Calculated properties

orthorhombic MnNiGe [Pnma] (+3.6% uniaxial strain along [010]) was studied in GGA-PBE (remark: doubtful), where its σ (uniaxial, tension positive) equals 3.853 GPa. Within rigid-ion Morse (force field), Ge1 O8 Si2 Sn1 [P1] (+1.5% uniaxial strain along [001], other dimensions held) (remark: doubtful) is found to have a σ (uniaxial, tension positive) of 0.625 GPa.